First-principles data

1. the aqueous oxidation of the Si-Si bond of SiH2(SiH3)-SiH3 (a cluster model of silicon) by HO2⁻, 6 further explicit waters, etchant at 1 mol/L, multistep oxidation: ωB97M-V/SMD//B3LYP-D4 (remark: this method missed its lab check) reactant complex (RC) electronic energy relative to infinitely separated reactants -25.6 kJ/mol, E_el(TS1, Si-O formation) − E_el(separated reactants) -28.4 kJ/mol, electronic energy of the intermediate before bond cleavage, relative to separated reactants -41.1 kJ/mol, electronic energy of the second transition state relative to the separated reactants (Si-O forms, Si-Si breaks and O-O breaks) 3.6 kJ/mol, electronic energy of the post-reactive complex measured from the reactants at infinite separation -556.1 kJ/mol
2. H2O2/HF-mediated oxidation of the Si-Si bond of SiH(OSiH3)(SiH3)-SiH3 (cluster model for native silicon oxide) in water, stepwise oxidation mechanism, with 3 additional explicit waters, etchant as a preformed complex at 1 M: ωB97M-V/SMD//B3LYP-D4 (remark: this method missed its lab check) reactant complex (RC) electronic energy relative to infinitely separated reactants -24.0 kJ/mol, electronic energy of the first transition state (Si–O bond formation with 2 hydrogen transfers) with respect to the isolated reactants 22.1 kJ/mol, electronic energy ΔE of the addition intermediate referenced to the free reactants 17.9 kJ/mol, electronic energy of the second transition state relative to the separated reactants (Si-O forms, Si-Si breaks, O-O breaks and 2 H transfers) 58.8 kJ/mol, electronic energy of the post-reactive complex measured from the reactants at infinite separation -560.8 kJ/mol
3. Si-O scission by HF(aq) in SiF3-OTi(OH)3 (Ti silicate cluster), plus 3 explicit H2O, etchant conc. 1 M, proceeding associatively: ωB97M-V/SMD//B3LYP-D4 (remark: this method missed its lab check; includes the metal's uptake of water; the metal may hold too few waters; forms with a further bridge, which can be much lower, were left out) reactant complex (RC) electronic energy relative to infinitely separated reactants -77.9 kJ/mol, E_el(TS1, Si-F formation) − E_el(separated reactants) -65.1 kJ/mol, ΔE_el (separated reactants → INT1 adduct) -103.2 kJ/mol, E_el(TS2, 2 H transfers) − E_el(separated reactants) -55.4 kJ/mol, electronic energy of the second intermediate (adduct) relative to the isolated reactants -89.9 kJ/mol, electronic energy of TS3 (Si–O bond formation) relative to separated reactants -73.1 kJ/mol
4. wet-etch step in which H3PO4 cleaves the Si-O bond of Si(C6H5)(OH)2-OSiH3, a cluster representing a low-κ film or a silane monolayer, in aqueous solution, plus 3 explicit H2O, etchant conc. 1 M, proceeding associatively: ωB97M-V/SMD//B3LYP-D4 (remark: this method missed its lab check) reactant complex (RC) electronic energy relative to infinitely separated reactants -50.2 kJ/mol, E_el(TS1, Si-O formation) − E_el(separated reactants) -21.7 kJ/mol, ΔE_el (separated reactants → INT1 adduct) -25.1 kJ/mol, relative electronic energy of TS2 (H transfer, separated reactants as zero) 0.4 kJ/mol, electronic energy of the second intermediate (adduct) relative to the isolated reactants -9.7 kJ/mol, electronic energy ΔE of the third TS (rupture of the Si–O bond) measured from the isolated reactants -4.9 kJ/mol